We ran r2SCAN+rVV10 on 1L WSSe (Se side down) supported on ZrSiSe and found that its work of adhesion W_adh for rigid separation is 0.294 J m-2, its equilibrium interlayer distance deq is 3.479 Å, its contact work function is 4.915 eV and its E_vac(with sheet) − E_vac(without sheet) is 0.719 eV. We ran r2SCAN+rVV10 on polar orthorhombic hafnia-type HfO2 (100) covered by Au (111) (remark: this method failed a lab check: a work of adhesion's change between two substrates) and found that its work of separation is 0.64 J m-2, its work of adhesion Wad (at most 2γ_metal) is 0.64 J m-2 and its wetting angle is 118 °. We ran HSE06 with spin–orbit coupling on an In0.1875Ga0.8125As0.375Sb0.625/InAs heterostructure grown on InAs(001) and found that its CBM of InAs relative to In0.1875Ga0.8125As0.375Sb0.625 is -0.477 eV, its VBM of In0.1875Ga0.8125As0.375Sb0.625 relative to InAs is 0.465 eV, its calculated bandgap of In0.1875Ga0.8125As0.375Sb0.625 is 0.312 eV and its calculated bandgap of InAs is 0.300 eV. When an orthorhombic MoP2 (010)/orthorhombic CaSc2O4 (101) junction is calculated with r2SCAN+rVV10 (remark: this method failed a lab check: work of separation), the work of separation is 0.66 J m-2.